Crystal, Case, Functional, Remark, Result
amorphous oxide with a metal composition of In:Ga:Zn = 2:2:1, "Zn atom (neighbours O at 1.98, 1.99, 2.01, 2.06 and 2.27 Å; nearest metal Ga at 2.72 Å), defect-free, melt-quenched sample 4", r²SCAN, not checked against measurements; a learned potential made the glass, initial-state Zn 1s core-level binding energy shift relative to the Zn average in the defect-free film -0.38 eV
low-density amorphous InGaZnO4 (5.24 g/cm³), "Zn atom (bonded to 4 O; 3.29 Å from the defect) at interstitial H (charge -1; as H on metal; nearest metals Ga at 1.6 Å, Zn at 3.1 Å, Zn at 3.2 Å, Ga at 3.2 Å and Zn at 3.3 Å)", r²SCAN, "not checked against measurements; a learned potential made the glass; usually not the lowest form at this charge; without the cell's charged background, about 0.2 eV higher per unit of positive charge; with the core hole its sign may differ", "initial-state Zn 1s core-level binding energy shift relative to the Zn average in the defect-free film -0.43 eV; initial-state contribution to the Zn 1s binding energy shift, referenced to the same atom with no defect present -0.13 eV"
amorphous oxide with a metal composition of In:Ga:Zn = 1:1:4, "Zn atom (neighbours O at 1.96, 1.97 and 2.08 Å; H at 1.65 Å; nearest metal Zn at 2.87 Å; 1.65 Å from the defect) at interstitial H (charge -1; as H on metal; nearest metals Zn at 1.7 Å, In at 2.0 Å, Zn at 2.4 Å, Zn at 3.1 Å and Ga at 3.3 Å)", r²SCAN, "not checked against measurements; a learned potential made the glass; usually not the lowest form at this charge; without the cell's charged background, about 0.2 eV higher per unit of positive charge; with the core hole its sign may differ", "initial-state Zn 1s core-level binding energy shift relative to the Zn average in the defect-free film 0.64 eV; initial-state contribution to the Zn 1s binding energy shift, referenced to the same atom with no defect present 0.54 eV"
amorphous oxide with a metal composition of In:Ga:Zn = 1:2:1, "Zn atom (bonded to 5 O; 3.44 Å from the defect) at an O vacancy holding one H (charge +1; as H on metal; the missing O was bonded to 1 In, 2 Ga and 1 Zn; nearest metals Zn at 1.9 Å, In at 2.0 Å, Ga at 2.4 Å, Ga at 2.9 Å and Ga at 3.2 Å)", r²SCAN, "not checked against measurements; a learned potential made the glass; includes a lasting rearrangement of the glass; without the cell's charged background, about 0.2 eV higher per unit of positive charge; with the core hole its sign may differ", "initial-state Zn 1s core-level binding energy shift relative to the Zn average in the defect-free film 0.05 eV; initial-state contribution to the Zn 1s binding energy shift, referenced to the same atom with no defect present 0.17 eV"
amorphous In-Ga-Zn oxide (In:Ga:Zn = 2:1:3), "Zn atom (bonded to 4 O; 3.48 Å from the defect) (the lower in shift of 2 such) at an O vacancy (charge 0; the missing O was bonded to 2 In and 1 Zn; nearest metals Zn at 1.7 Å, In at 1.9 Å, In at 2.1 Å, In at 3.3 Å and Zn at 3.5 Å)", r²SCAN, not checked against measurements; a learned potential made the glass; it may ionize in a larger cell; with the core hole its sign may differ, "initial-state Zn 1s core-level binding energy shift relative to the Zn average in the defect-free film 0.18 eV; initial-state contribution to the Zn 1s binding energy shift, referenced to the same atom with no defect present 0.05 eV"
amorphous InZnO_x (In/Zn = 1/1), "Zn atom (bonded to 4 O; 2.42 Å from the defect) at an O vacancy holding one H (charge +1; as H on metal; the missing O was bonded to 1 In and 3 Zn; nearest metals Zn at 1.7 Å, In at 2.2 Å, Zn at 2.4 Å, Zn at 2.5 Å and In at 3.3 Å)", r²SCAN, "not checked against measurements; a learned potential made the glass; without the cell's charged background, about 0.2 eV higher per unit of positive charge; with the core hole its sign may differ", "initial-state Zn 1s core-level binding energy shift relative to the Zn average in the defect-free film 0.13 eV; initial-state contribution to the Zn 1s binding energy shift, referenced to the same atom with no defect present -0.05 eV"
amorphous oxide with a metal composition of In:Ga:Zn = 1:1:2, "Zn atom (bonded to 4 O; 3.46 Å from the defect) at an O vacancy (charge 0; the missing O was bonded to 1 In, 1 Ga and 2 Zn; nearest metals Ga at 1.7 Å, Zn at 1.7 Å, In at 1.8 Å, Zn at 2.3 Å and In at 3.4 Å)", r²SCAN, not checked against measurements; a learned potential made the glass; with the core hole its sign may differ, "initial-state Zn 1s core-level binding energy shift relative to the Zn average in the defect-free film -0.13 eV; initial-state contribution to the Zn 1s binding energy shift, referenced to the same atom with no defect present 0.04 eV"
amorphous oxide with a metal composition of In:Ga:Zn = 2:1:1, "Zn atom (bonded to 4 O; 3.52 Å from the defect) at an O vacancy holding two H (charge +2; as one H on metal and a hydroxyl; the missing O was bonded to 1 In, 1 Ga and 2 Zn; nearest metals In at 1.8 Å, Zn at 2.0 Å, Zn at 2.2 Å, Ga at 2.4 Å and Zn at 3.6 Å)", r²SCAN, "not checked against measurements; a learned potential made the glass; without the cell's charged background, about 0.2 eV higher per unit of positive charge; with the core hole its sign may differ", "initial-state Zn 1s core-level binding energy shift relative to the Zn average in the defect-free film -0.09 eV; initial-state contribution to the Zn 1s binding energy shift, referenced to the same atom with no defect present -0.10 eV"
amorphous oxide with a metal composition of In:Ga:Zn = 4:2:3, "Zn atom (bonded to 3 O and 1 H; to 4 O without the defect; 1.82 Å from the defect) at an O vacancy holding one H (charge +1; as H on metal; the missing O was bonded to 2 In and 2 Zn; nearest metals Zn at 1.8 Å, Zn at 1.9 Å, In at 2.0 Å, In at 2.6 Å and In at 3.7 Å)", r²SCAN, "not checked against measurements; a learned potential made the glass; without the cell's charged background, about 0.2 eV higher per unit of positive charge; with the core hole its sign may differ", "initial-state Zn 1s core-level binding energy shift relative to the Zn average in the defect-free film 0.45 eV; initial-state contribution to the Zn 1s binding energy shift, referenced to the same atom with no defect present 0.89 eV"
amorphous oxide with a metal composition of In:Ga:Zn = 3:1:2, "Zn atom (bonded to 4 O; 2.45 Å from the defect) at interstitial H (charge -1; as a hydroxyl; nearest metals Zn at 2.4 Å, Zn at 2.4 Å, Zn at 2.6 Å, In at 2.6 Å and In at 2.7 Å)", r²SCAN, "not checked against measurements; a learned potential made the glass; it may ionize in a larger cell; metals trap two of the electrons, and in HSE06 such forms are almost never as stable as charge +1; without the cell's charged background, about 0.2 eV higher per unit of positive charge; with the core hole its sign may differ", "initial-state Zn 1s core-level binding energy shift relative to the Zn average in the defect-free film 0.11 eV; initial-state contribution to the Zn 1s binding energy shift, referenced to the same atom with no defect present -0.12 eV"
amorphous oxide with a metal composition of In:Ga:Zn = 1:3:6, "Zn atom (bonded to 4 O; 3.81 Å from the defect) at interstitial H (charge -1; as H on metal; nearest metals Zn at 1.7 Å, In at 1.9 Å, Zn at 2.8 Å, Zn at 2.9 Å and Zn at 3.2 Å)", r²SCAN, "not checked against measurements; a learned potential made the glass; usually not the lowest form at this charge; without the cell's charged background, about 0.2 eV higher per unit of positive charge; with the core hole its sign may differ", "initial-state Zn 1s core-level binding energy shift relative to the Zn average in the defect-free film -0.08 eV; initial-state contribution to the Zn 1s binding energy shift, referenced to the same atom with no defect present -0.10 eV"
amorphous oxide with a metal composition of In:Ga:Zn = 1:3:2, "Zn atom (bonded to 5 O; to 4 O without the defect; 2.75 Å from the defect) at interstitial H (charge +1; as a hydroxyl; nearest metals Zn at 2.4 Å, Zn at 2.5 Å, In at 2.6 Å, Zn at 2.7 Å and Zn at 3.0 Å)", r²SCAN, "not checked against measurements; a learned potential made the glass; without the cell's charged background, about 0.2 eV higher per unit of positive charge; with the core hole its sign may differ", "initial-state Zn 1s core-level binding energy shift relative to the Zn average in the defect-free film -0.13 eV; initial-state contribution to the Zn 1s binding energy shift, referenced to the same atom with no defect present 0.25 eV"